Simulation summary

Task: estimate the TASK on r2SCAN geometries result for InP (F-43m) with Ti on 3.12% of the In sites (6.1×10²⁰ cm⁻³) (periodic array of neutral dopants, at the undoped r2SCAN+rVV10 lattice, site symmetry -42m, no spin-orbit coupling) (remark: not checked against measurements; another form is close in energy, and other methods may prefer it).
Answer: computed mean energy of the second-lowest majority-spin impurity band in the gap (above the valence band edge) 1.52 eV, computed bottom of the second-lowest majority-spin impurity band in the gap (above the valence band edge) 1.48 eV, computed top of the second-lowest majority-spin impurity band in the gap (above the valence band edge) 1.55 eV, filling of the second-lowest majority-spin impurity band in the gap 0.0 %, share on Ti of the second-lowest majority-spin impurity band in the gap 79 % and share on Ti's neighbors of the second-lowest majority-spin impurity band in the gap 3 %

Task: estimate the harmonic transition-state theory on RPBE//rev-vdW-DF2 result for the reaction Ru(C6H6)(chd)* → Ru(chd)* + C6H6* on Ru(10-15) precovered with 1.2 chd per nm² (1.69 nm² cell, chd: 1,3-cyclohexadiene) (remark: an adsorbate's ring lies on the surface, and has nearly left its metal; DFT didn't follow the whole path; may be too fast, as any rise to the separated fragments isn't counted).
Answer: log10 of the forward rate constant in s⁻¹ (200 °C) 10.4, log10 of the forward rate constant in s⁻¹ (300 °C) 10.8 and log10 of the forward rate constant in s⁻¹ (400 °C) 11.0

Q: What does PBEsol on r2SCAN+rVV10 geometries give for a free-standing (10-10) film of 3 cation layers cut from α (corundum, R-3c) Ga2O3 (indexed on a 5.0 × 5.0 × 13.4 Å cell, bare) (remark: not checked against measurements; the film left that phase as it relaxed, and what it became depends on the search)?
A: The excess energy per surface area (mean of both faces, relative to the crystal) is 1.238 J/m², the energy relative to the bulk β (C2/m) phase is 888.5 meV per cation and the magnitude of the difference between its faces' vacuum levels is 0.60 eV.

Task: estimate the r2SCAN result for an ordered alloy with Ru substituting for 1 of 16 W atoms in W (Im-3m, #229) (neutral W15Ru cell of symmetry Pm-3m, in tension along [100], other stresses relaxed).
Answer: transverse strain (along [010], at 13.4% tensile strain) -4.1 %, transverse strain (along [010], at 15% tensile strain) -4.7 % and transverse strain (along [010], at 17.5% tensile strain) -5.8 %

Task: estimate the PBEsol result for a 6-atom Mg cluster on monolayer MoSe2 (lowest form found, unreacted with the surface) (remark: the same calculation in r2SCAN+rVV10 missed its lab check; a larger cell may hold a lower, longer shape; rests on an intact structure that is metastable against reacting with the surface).
Answer: binding energy per atom against isolated adatoms (positive if bound) 0.45 eV, energy to detach one atom as an isolated adatom 0.49 eV, energy per atom relative to the bulk metal 0.83 eV, binding energy per atom against free atoms (positive if bound) 0.89 eV, energy to split into adsorbed clusters of 4 and 2 atoms 0.82 eV and energy to split into adsorbed clusters of 3 and 3 atoms 0.62 eV

Task: estimate the r2SCAN on HSE06 geometries result for a Ti dopant on a Hf site neighboring a F dopant on an O site (Ti_Hf–F_O) in monoclinic HfO2 (P2_1/c, #14) (charge 0, spin 1/2, on the O site with 3 Hf at a mean 2.08 Å, about C1 symmetry).
Answer: net spin on all the F atoms 0.02 electrons, net spin on all the Hf atoms 0.02 electrons, net spin on all the O atoms 0.06 electrons and net spin on all the Ti atoms 0.90 electrons

Task: estimate the rev-vdW-DF2 result for the reaction CHOH* → CH* + OH* on Si/Ti-terminated C54-TiSi2(131) (axes a < b < c) (remark: not checked against measurements).
Answer: reaction energy (each species adsorbed separately) -1.68 eV

Task: estimate the LAK on r2SCAN geometries result for an O atom (bonded to 2 In and 2 Zn; 2.57 Å from the defect) at interstitial H (charge +1; as a hydroxyl; nearest metals In at 2.6 Å, In at 2.6 Å, Zn at 2.7 Å, Zn at 2.7 Å and In at 3.0 Å) in amorphous 5:1:6 indium-gallium-zinc oxide (remark: such values missed their lab check; a learned potential made the glass).
Answer: quadrupole coupling C_Q of ¹⁷O 3.92 MHz

Q: What does r2SCAN+rVV10 give for a regular Si–O bond near the a-SiO2/β-Ga2O3(-201) interface (1.7 Å into the amorphous SiO2 from interface 1, total charge 0, reaction: Si-O + H2 → Si-H + H-O) (remark: one path at one site in one model; the bonds that change differ from those named; an end point may not be fully relaxed; more than one step, with one saddle converged; not checked against measurements)?
A: The reverse barrier is 1.58 eV.

Q: What does RPBE + defect scattering theory give for an Al-site vacancy neighboring O at an interstitial site (V_Al–O_i) in ScAl (Pm-3m, #221) (remark: not checked against measurements)?
A: The residual resistivity in the dilute limit is 19.4 μΩ cm per at.%.

Task: estimate the LDA result for perovskite BaZrO3 with 1 substitutional Ga_Zr and 1 interstitial H in 8 formula units (lowest arrangement found, stress-free, space group P1, pseudocubic axes a ≤ b ≤ c) (remark: not checked against measurements).
Answer: lattice constant a 4.111 Å, lattice constant b 4.138 Å, lattice constant c 4.143 Å, volume per formula unit 70.47 Å³, mean bond angle at the anions that join octahedra 171.1 degrees and largest deviation of a cell angle from 90° 0.6 degrees

Q: What does r2SCAN give for an O atom (bonded to 2 In and 1 Zn at 1.94 to 2.04 Å) in a-In-Zn-O (cation ratio In:Zn = 2:1) (defect-free, quenched sample 8) (remark: such values missed their lab check; a learned potential made the glass)?
A: The quadrupole coupling C_Q of ¹⁷O is 5.43 MHz and the field-gradient asymmetry η is 0.41.

Q: What does r2SCAN give for a Ga dopant on a Mg site neighboring an Al dopant on a Mg site (Ga_Mg–Al_Mg) in MgO (charge 0, atom: O with 1 Al at 1.93 Å, 4 Mg at 1.97 to 2.34 Å and 1 Ga at 2.34 Å, 1.9 Å from the defect)?
A: The Bader charge of O (ground state) is -1.66 e and the change in the Bader charge of O (from the perfect crystal) is 0.01 e.

Q: What does r2SCAN give for an O vacancy holding one H in amorphous In-Hf-Zn oxide (In:Hf:Zn = 3:1:2) (charge -1, with H bonded to In at 1.75 Å, In at 2.36 Å, and 2.52 Å from the nearest O) (remark: a learned potential made the glass; this method's wavenumbers just missed their lab check)?
A: The highest harmonic wavenumber of H is 1693 cm-1 and the Bader charge of H is -0.42 e.

Q: What does HSE06 give for Cr at an interstitial site neighboring substitutional In (Cr_i–In_Si) in Si (charge +1, spin 2, about Cs symmetry, nucleus: In with 4 Si at 2.45 to 2.68 Å and 1 Cr at 2.61 Å, part of the defect, 2.61 Å from the atom with the most spin) (remark: rough, as it's sensitive to the k-mesh; the isotropic part lacks core polarization)?
A: The principal ¹¹⁵In hyperfine value (smallest in size) is -1.44 MHz, the principal ¹¹⁵In hyperfine value (middle in size) is -13.2 MHz and the principal ¹¹⁵In hyperfine value (largest in size) is -42.1 MHz.

Q: What does PBEsol ΔSCF on r2SCAN+rVV10 geometries give for an N atom (bonded to 2 C and Hf) of intact adsorbed HfCp(NMe2)3 on bare (111)-oriented iridium surface (coverage 0.98 per nm²) (remark: its lab check passed, but had no case like this; partly dissociated, with a bond stretched by over 18%; the hole is probably overscreened in this small cell; a charge-transfer final state, so the main line may lie higher)?
A: The core-level N 1s binding energy (from the Fermi level, calibrated to one measured line) is 397.80 eV.

Task: estimate the r2SCAN result for an O atom (bonded to 3 In and 1 Ga at 2.04 to 2.18 Å) in a-In-Ga-O (cation ratio In:Ga = 3:1) (defect-free, quenched sample 7) (remark: such values missed their lab check; a learned potential made the glass).
Answer: quadrupole coupling C_Q of ¹⁷O 1.13 MHz and field-gradient asymmetry η 0.32

Task: estimate the PBE0-D3(BJ)/SMD//B3LYP-D4 result for the acid (H3O⁺) hydrolysis of the Ti–O bond of the Ti silicate cluster model TiF3–OSi(OH)3 in water (3 further explicit waters, etchant at 1 mol/L, hydrolysis) (remark: this method missed its lab check; the change with temperature is unreliable; the metal has fewer neighbors than in many solids, so may react far more easily than its film; the metal may hold too few waters; ωB97M-V's barriers on metals are below measured ones; forms with a further bridge, which can be much lower, were left out).
Answer: log10 of the Eyring rate per bond in s⁻¹ (80 °C, 1 mol/L of etchant) 4.3 and log10 of the Eyring rate per bond in s⁻¹ (160 °C, 1 mol/L of etchant) 3.8

Task: estimate the LAK with a full core hole on r2SCAN geometries result for an O atom (neighbours Ga at 1.85 Å (which has 4 O), Ga at 1.97 Å (5 O), In at 2.07 Å (4 O)) in amorphous In-Ga oxide (In:Ga = 1:5) (defect-free, quenched sample 7, 1 eV broadening, energy scale calibrated to ZnO's measured peak) (remark: such values missed their lab check; a learned potential made the glass).
Answer: onset of the O K-edge absorption (where the cross-section reaches 0.25 Mb) 531.57 eV, centroid of the O K-edge absorption (over 528 to 548 eV) 538.53 eV, peak energy of the O K-edge absorption (1st of 2 peaks) 534.7 eV and peak energy of the O K-edge absorption (2nd of 2 peaks) 539.0 eV

Q: What does ωB97M-V//ωB97X-D3(BJ) give for the reactant complex of the gas-phase oxidative addition MoBr4 + CH3CH2I → Mo(C2H5)Br4I (triplet) (remark: not checked against measurements)?
A: The enthalpy at 298 K relative to the separated reactants is -32.5 kJ/mol.

Q: What does PBEsol ΔSCF on r2SCAN+rVV10 geometries give for a C atom (in a molecule with no bond to the surface; bonded to 3 C and Ru; one of 2 alike) of intact adsorbed Ru(EtCp)2 on hydroxylated α-Al2O3 (0001) facet with bridge-bonded OH at a surface concentration of 15.3/nm² (coverage 0.73 per nm²) (remark: not checked against measurements)?
A: The core-level C 1s binding-energy shift (relative to C bonded to 3 C and Ru in gaseous Ru(EtCp)2) is -0.87 eV.

Task: estimate the RPBE ΔSCF on r2SCAN+rVV10 geometries result for a Hf atom (bonded to 4 N) of intact adsorbed Hf(NEtMe)4 on bare (010) surface of NiSi (space group Pnma, b < a and b < c) (coverage 0.44 per nm²) (remark: its lab check passed, but had no case like this; the thin slab distorts; the surface is metastable, as it has a lower form; its calibration, in a metal, may not carry over; less sure for a transition metal in a compound).
Answer: core-level Hf 4f7/2 binding energy (from the Fermi level, calibrated to one measured line) 16.23 eV

Task: estimate the r2SCAN+rVV10 result for the reaction O-H* + Sn(NMe2)4 → O-Sn(NMe2)3* + HNMe2 (first ligand exchange) on wurtzite ZnO(10-10) surface, hydroxylated to 3.0 terminal OH nm⁻² and 3.0 bridging OH nm⁻², with 3.0 H2O nm⁻² (1.34 nm² cell).
Answer: zero-point correction to the activation barrier (from the adsorbed state) -0.03 eV, zero-point correction to the transition-state energy (relative to the separated reactants) -0.03 eV, zero-point correction to the adsorption energy before reaction 0.00 eV and zero-point correction to the reaction energy (from the separated reactants to the separated products) 0.00 eV

Q: What does optB86b-vdW on r2SCAN geometries give for Na diffusion by exchange with a vacancy in Ta2AlC (P6_3/mmc, #194) (on Al's site, paired with a vacancy of Al) (remark: the same calculation in r2SCAN missed its lab check)?
A: The activation energy of diffusion at a fixed vacancy concentration is 0.95 eV.

Task: estimate the rev-vdW-DF2//r2SCAN+rVV10 result for the etch step (*O)Si(OH)3 + H2O(g) + H2O(g) → *OH + H2O(g) + Si(OH)4(g) (H2O breaking the last Si-O back bond, with a second H2O as the proton's relay; once the site has reacted with 2 H2O) on α-quartz SiO2(10-10) with 7.6 vicinal silanols per nm² (1.31 nm² cell) (remark: not checked against measurements; other bonds change too).
Answer: reaction energy (from the separated reactants to the separated products) 0.87 eV and reaction energy (from the separated reactants to the adsorbed products, before desorption) -0.87 eV

Q: What does HSE06 give for K at an interstitial site (K_i) in ZnTe (remark: the carriers may be the host's own; a lower state may be missing; a further charge may be stable; this method missed its lab check)?
A: The only stable charge is 1 e.

Task: estimate the PBEsol result for Au at the Σ5 (001) twist grain boundary in bcc Mo (one solute atom per 0.99 nm²) (remark: only its sign in r2SCAN was checked against measurements).
Answer: Rice-Wang change in the work of separation per solute atom (negative if embrittling) (solute left where the cleavage finds it) -1.40 eV

Task: estimate the ωB97X-D3(BJ) result for the TS of the protolysis Zr(OH)2Cl2(g) + H2O(g) → Zr(OH)3Cl(g) + HCl(g) (singlet path).
Answer: H-Cl distance (forming bond) 1.40 Å and H-Cl Mayer bond order (forming bond) 0.72

Task: estimate the r2SCAN result for IrSi (Pnma, #62) (MnP-type structure, axes b < a < c, in tension along [100], other stresses relaxed).
Answer: strain energy (at 1% tensile strain) 1.7 meV/atom, strain energy (at 2.5% tensile strain) 10.3 meV/atom, strain energy (at 3.8% tensile strain) 22.4 meV/atom, strain energy (at 4.4% tensile strain) 29.9 meV/atom, strain energy (at 5% tensile strain) 38.4 meV/atom and strain energy (at 5.6% tensile strain) 47.7 meV/atom

Q: What does rev-vdW-DF2 give for an ordered monolayer of the alcohol C18H38O (R-OH → RO* + H*, R = octadecyl, H* on a surface anion) on clean GaN(10-10) surface (4.06 molecules per nm², 2 per cell) (remark: this kind of calculation missed its lab check; such tilts were far too large)?
A: The mean tilt of the tails from the surface normal is 46 degrees.

Task: estimate the binary-encounter-Bethe (BEB) theory on G0W0 levels//ωB97X-D3(BJ) result for gaseous Mg(O2CH)2 (name: bis(formato)magnesium) (remark: not checked against measurements).
Answer: total electron-impact ionization cross section at 12 eV 0.00499 Å², total electron-impact ionization cross section at 15 eV 0.905 Å², total electron-impact ionization cross section at 20 eV 3.01 Å², total electron-impact ionization cross section at 30 eV 6.70 Å², total electron-impact ionization cross section at 50 eV 10.3 Å² and total electron-impact ionization cross section at 70 eV 11.6 Å²

Task: estimate the DD-RSH-CAM result for F on S's site in Ge4SeS3 (P-1) (an ordered alloy, on the 2i site with 3 Ge neighbours at a mean 2.44 Å) (remark: this method missed its lab check).
Answer: highest stable charge 1 e and lowest stable charge -1 e